{"formula": "4H-SiC", "sg": "#186", "case": "Fe_{Si}, 4H polytype, hexagonal (h) Si site, charge +2, 2 unpaired electrons, no free-carrier scattering, averaged over directions", "xc": "r²SCAN + T-matrix and Boltzmann transport", "remark": "this method missed its lab check on dopants that give free carriers; the defect's scattering is probably a little low; leaves out scattering by the defect's spin or reorientation", "lattice thermal conductivity κ_L (300 K, 1e17 defects/cm³) [W m⁻¹ K⁻¹]": 428, "κ_ph (T = 300 K, n_def = 1 × 10¹⁸ cm⁻³) [W m⁻¹ K⁻¹]": 421, "k_L (300 K, defect conc. 1e19 cm⁻³) [W m⁻¹ K⁻¹]": 371, "lattice thermal conductivity κ_L (300 K, 1e20 defects/cm³) [W m⁻¹ K⁻¹]": 230, "phonon heat conductivity for 1 × 10²¹ defects per cubic centimeter at 300 K [W m⁻¹ K⁻¹]": 103}